DFT results

At the r2SCAN+rVV10 level, LaAgSn₂Te₄ (P2/m, #10) shows a first-neighbor distance r(Ag–Te) of 3.11 Å, a first-neighbor distance r(Sn–Te) of 3.14 Å and a first-neighbor distance r(La–Te) of 3.19 Å.
At the r²SCAN level, Sr₃YIr₈ (R3m, #160) shows a distance between nearest iridium atoms of 2.67 Å, a first-neighbor distance r(Sr–Ir) of 3.12 Å and a first-neighbor distance r(Y–Ir) of 3.12 Å.
At the r2SCAN+rVV10 level, C₂₀H₄₀CuN₆O₆ (P-1, #2) shows a first-neighbor distance r(N–H) of 1.03 Å, a first-neighbor distance r(H–C) of 1.09 Å, a first-neighbor distance r(N–O) of 1.25 Å and a first-neighbor distance r(N–Cu) of 2.01 Å.
According to r²SCAN, Ca₂PdSn₃ (Cm, #8) has a first-neighbor distance r(Pd–Sn) of 2.66 Å, a first-neighbor distance r(Ca–Pd) of 3.13 Å and a first-neighbor distance r(Ca–Sn) of 3.30 Å.
At the r²SCAN level, BaAuAl2 (R-3m) shows a first-neighbor distance r(Au–Al) of 2.61 Å and a first-neighbor distance r(Ba–Al) of 3.57 Å.
According to r²SCAN, RhAl₄Ge (I4₁/amd, #141) has a first-neighbor distance r(Rh–Al) of 2.50 Å and a first-neighbor distance r(Al–Ge) of 2.65 Å.
At the r2SCAN+rVV10 level, VSe2 (P21/m) shows a first-neighbor distance r(V–Se) of 2.46 Å.
At the r²SCAN level, SrCaRu2Si2 (P4mm) shows a first-neighbor distance r(Ru–Si) of 2.39 Å, a first-neighbor distance r(Ca–Ru) of 2.99 Å and a first-neighbor distance r(Sr–Ru) of 3.18 Å.
According to r²SCAN, Zr₄AuC₂ (Cmcm, #63) has a first-neighbor distance r(Zr–C) of 2.30 Å and a first-neighbor distance r(Zr–Au) of 2.74 Å.
At the r2SCAN+rVV10 level, AgInGa₂Cl₈ (P-3, #147) shows a first-neighbor distance r(Ga–Cl) of 2.18 Å, a first-neighbor distance r(Ag–Cl) of 2.71 Å and a first-neighbor distance r(In–Cl) of 3.59 Å.
According to r²SCAN, Ra₂NpN₃ (Cmme, #67) has a first-neighbor distance r(Np–N) of 1.96 Å and a first-neighbor distance r(Ra–N) of 2.96 Å.
According to r2SCAN+rVV10, Ba₂RhAuAs₂ (P-6m2, #187) has a first-neighbor distance r(Au–As) of 2.52 Å, a first-neighbor distance r(Rh–As) of 2.52 Å and a first-neighbor distance r(Ba–Rh) of 3.41 Å.